First-principles data

According to HSE06, Sr2ScAlO6 (space group Fm-3m, No. 225) (remark: doubtful: it includes the strain energy of another functional's geometry) has a formation enthalpy of -2.69 eV atom⁻¹.

According to BEEF-vdW, Fe3PbSi2 (space group P-6m2) has an atomic volume of 15.6 Å^3/atom.

According to HSE06, ZrNb2W3 (space group P4/mmm, No. 123) has a density of states N(E) averaged over approximately EF ± 0.2 eV of 0.857 states/eV per atom.

According to r²SCAN, ordered Sr2Zn0.5Cd0.5Bi2 (space group Cm, No. 8) (+3.6% biaxial strain in the (001) plane, other dimensions held) has a computed band gap Eg of 0.23 eV.